Simulation summary

| Crystal | Space group | Method | Calculated lowest direct bandgap [eV] |
|---|---|---|---|
| TaOF3 | Imm2 | HSE06 | 5.09 |